formula & space group & system & lab value & theory & remark & result \\
\hline
SnY$_4$S$_7$ & P-3m1 & - & - & rev-vdW-DF2 & - & volume 25 Å³/atom \\
ZnSnSeTe & Amm2 & - & - & SOGGA11 & - & computed band gap 0.0 eV \\
Co$_6$PdNi$_5$ & Immm & - & - & MACE-MPA-0 (machine-learned potential) & - & shear modulus (Hill average) 107.7 GPa; Young's modulus (Hill average) 276.5 GPa; Poisson's ratio (Hill average) 0.283; longitudinal speed of sound in a polycrystal 6.238 km/s; transverse speed of sound in a polycrystal 3.430 km/s; elastic Debye temperature 506.0 K \\
Ag$_3$In$_5$ & Cm & - & - & r2SCAN & doubtful & density of states within about 0.2 eV of the Fermi level 0.279 states/eV per atom \\
HgN$_2$ & C2/m & pressurized to 0.5 GPa & - & PBEsol & - & computed band gap 0.2 eV \\
IrTeBr & P3m1 & - & - & vdW-DF & - & mean electron effective mass 1.20 m_e \\
VPt2SSe5 & P3m1 & spins ferromagnetic & - & HSE06 & doubtful: the run may have ended in a false, metastable or unconverged electronic or spin state & largest spin moment on one atom 1.499 μB \\
SrZn$_2$PbTe$_4$ & P2/m & - & - & PBEsol & - & bulk modulus 48 GPa \\
ZnIn4P4S & R3m & - & - & SevenNet-0 (machine-learned potential) & - & lowest optical phonon at the zone centre (negative if imaginary) 38.95 cm⁻¹ \\
copper(II) sulfide & P6$_3$mc & - & CuS (hexagonal, P63/mmc): formation enthalpy -53 kJ/mol & rSCAN & doubtful: it includes the strain energy of another functional's geometry & formation energy -0.3 eV/atom \\
Ni3S4 & R-3m & - & Ni3S4 (Fd-3m): formation enthalpy -301.2 kJ/mol (298 K) & rev-vdW-DF2 & - & formation energy -0.4 eV/atom \\
MnPd8 & I4/mmm & -0.5% biaxial strain in the (110) plane & - & r2SCAN & - & density of states within about 0.2 eV of the Fermi level 0.860 states/eV per atom; spin polarisation near the Fermi level -29.52 %; largest spin moment on one atom 4.258 μB; energy relative to the unstrained cell 0.415 meV/atom; mean in-plane stress, positive in tension -0.855 GPa \\